Calculated properties

Formula & Symmetry & Case & measured & Theory & Remark & Result \\
\hline
PbSb₂Te₄ & R-3m & - & - & r2SCAN meta-GGA & doubtful: it includes the strain energy of another functional's geometry & ΔEf -0.23 eV/atom \\
Mg₃Au & - & (0001)-oriented film, thickness ≈ 8 Å & - & DFT (PBE) & - & lattice constant a 4.712 Å; mean nearest-neighbour distance 2.779 Å; z_max − z_min of the atomic positions 6.908 Å \\
NbWSSe3 & P3m1 & neutral W interstitial, 24-atom cell, from the pure elements & - & PET-OMat-S (machine-learned potential) & doubtful: it includes the strain energy of another functional's geometry & defect formation energy 2.42 eV \\
Sb₂Se₂Te & - & neutral Sb on the Se site (SbSe) in a sheet, cell size N_atoms = 35 & - & DFT (PBEsol) & doubtful & work function Φ 5.17 eV \\
As2SSeBrCl & Pm & - & - & r2SCAN+D3(BJ)-ATM & - & volume 24.3 A^3/atom \\
GaAlN2 & P3m1 & (11-20) surface, 7.8 Å film & - & DFT-LDA & - & surface energy γ 2.34 J/m2 \\
Cu2ZnGeSe4 & I-4 & Pt substituting for Cu (site 1 of 2), 1 in 8 & - & PW91 & - & calculated energy separation between the highest filled and lowest empty states 0.000 eV \\
Ba₂CaPbTi₄O₁₂ & I4/mmm & - & - & PBEsol0 & - & calculated band-gap energy 3.76 eV \\
AuAlSe₂ & Pmn2₁ & - & - & SevenNet-0+D3(BJ) (machine-learned potential) & - & bulk modulus B0 34 GPa \\
GeBiSbTe₄ & R3m & 2D sheet, number of layers: 1 & bulk GeBiSbTe4 (trigonal, R-3m): band gap 0.2 eV & HSE06@PBE & - & calculated band-gap energy 0.67 eV \\
(11-20)-oriented ordered LiCl₀.₅Br₀.₅ surface & P3m1 & 4.0 Å thick layer & - & DFT (PBEsol) & - & calculated lowest direct bandgap 5.645 eV \\
(101)-oriented LaMn₂Si₂ surface & I4/mmm & 11.1 Å thick layer & - & DFT (PBE) & doubtful: it includes the strain energy of another functional's geometry & surface energy γ 1.77 J/m2 \\